With r2SCAN+rVV10, we obtain for a C atom (in C9H22N3, which has no bond to the surface; bonded to 3 H and N; one of 2 alike) of reacted N,N'-diisopropyl-N'',N''-dimethylguanidine (turned into C9H22N3 (with H from the slab, with no bond to the surface)) on α-cristobalite SiO$_{2}$(101) surface with 4.9 single silanol groups per nm² (surface concentration Γ = 0.61 nm⁻²) (remark: other products may be lower) a minimum C–H bond length of 1.08 Å, a longest C–H bond length of 1.09 Å, a length of the C–N bond of 1.46 Å and a vertical offset Δz from the highest non-H atom of the pre-adsorption surface of 1.3 Å.